{"compound": "Zn3Cs2TeS3", "space_group": "Cm, no. 8", "method": "r²SCAN+rVV10", "cell volume per atom [Å^3/atom]": 27}
{"compound": "KBr2", "space_group": "I4/mmm, no. 139", "method": "DFT-HSE06", "theoretical energy band gap [eV]": 2.6}
{"compound": "KCl3", "space_group": "P4/nmm", "method": "DFT-r2SCAN", "ΔH_f [eV atom⁻¹]": -1.2}
{"compound": "Zr2RuCd", "space_group": "P4/mmm", "method": "DFT-r2SCAN", "G [GPa]": 45, "Young's modulus E [GPa]": 122}
{"compound": "Ca3Na2Sb4", "space_group": "P21/c, no. 14", "method": "r²SCAN+rVV10", "net magnetic moment μ [μB per atom]": 0.0}
{"compound": "AlNaC", "space_group": "F-43m, no. 216", "method": "DFT-r2SCAN", "ΔH_f [eV atom⁻¹]": 0.6}
{"compound": "Na4CO3F2", "space_group": "P1, no. 1", "method": "DFT-r2SCAN", "net magnetic moment μ [μB per atom]": 0.0}
{"compound": "GaInRb2F6", "space_group": "Fm-3m, no. 225", "method": "GW (G₀W₀@r²SCAN)", "theoretical energy band gap [eV]": 6.2}
{"compound": "MnBe2O3", "space_group": "Aea2, no. 41", "method": "r²SCAN+U", "cell volume per atom [Å^3/atom]": 9}
{"compound": "zinc-blende CdTe", "space_group": "F-43m", "method": "HSE06+D3", "theoretical direct band gap [eV]": 1.67, "ρ_calc [g/cm3]": 5.92, "E_compound − E_competing phases [meV per atom]": -249, "lab value": "band gap 1.44 eV (cubic, direct), density 5.86 g/cm³ (300 K)"}
{"compound": "paraelectric lithium metatantalate", "method": "DFT-r2SCAN", "G [GPa]": 112, "Young's modulus E [GPa]": 273, "lab value": "LiTaO3 (R3c): Young's modulus 200 GPa (approximate value); LiTaO3 (trigonal, R3c): shear modulus 92.02 GPa (298 K, Hill average of measured adiabatic single-crystal elastic constants)"}
{"compound": "iron(III) phosphate", "space_group": "P2, no. 3", "method": "DFT-r2SCAN", "ρ_calc [g/cm3]": 1.69, "E_compound − E_competing phases [meV per atom]": 37, "energy of cohesion [eV atom⁻¹]": 5.31, "lab value": "FePO4 (α, trigonal, P3121): density 3.02 g/cm³"}
{"compound": "RbLuF4", "space_group": "P-3m1", "method": "DFT-HSE06", "theoretical direct band gap [eV]": 8.88, "ρ_calc [g/cm3]": 5.54, "E_compound − E_competing phases [meV per atom]": 38}
{"compound": "As3SeS5I", "space_group": "P-1, no. 2", "method": "r²SCAN+D4", "ΔH_f [eV atom⁻¹]": 0.0}
{"compound": "Ba3Au2O6", "space_group": "C2/m", "method": "DD-r²SCANH with spin-orbit coupling", "DD-r2SCANH minimum direct gap minus fundamental gap [eV]": 0.00}
{"compound": "CABB", "space_group": "R-3m, no. 166", "method": "HSEsol", "cell volume per atom [Å^3/atom]": 36}